crystal & space group & case & theory & result \\
\hline
cubic Al$_{12}$V(001) slab & Im$\bar{3}$ & 11.3-Å-thick slab & PBEsol & work function 4.1 eV \\
monoclinic In$_3$Au$_8$ & C2/m & - & r2SCAN & lattice constant a 9.605 Å; lattice constant b 4.179 Å; lattice constant c 10.44 Å \\